## Al₁₁La [I4₁/amd, no. 141]
DFT-r2SCAN results
spectral reflectance R(λ) at 450 nm: 81 %
spectral reflectance R(λ) at 550 nm: 83 %
spectral reflectance R(λ) at 633 nm: 85 %
spectral reflectance R(λ) at 650 nm: 86 %

## Rh₅SrSb₃ [Cmcm, no. 63]
DFT-r2SCAN results
spectral reflectance R(λ) at 450 nm: 53 %
spectral reflectance R(λ) at 550 nm: 53 %
spectral reflectance R(λ) at 633 nm: 58 %
spectral reflectance R(λ) at 650 nm: 59 %

## PdCa₂As [P2₁/m, no. 11]
DFT-r2SCAN results
spectral reflectance R(λ) at 450 nm: 40 %
spectral reflectance R(λ) at 550 nm: 45 %
spectral reflectance R(λ) at 633 nm: 40 %
spectral reflectance R(λ) at 650 nm: 40 %

## CuP₄ [P2₁/c, no. 14]
DFT-r2SCAN results
spectral reflectance R(λ) at 450 nm: 42 %
spectral reflectance R(λ) at 550 nm: 38 %
spectral reflectance R(λ) at 633 nm: 34 %
spectral reflectance R(λ) at 650 nm: 33 %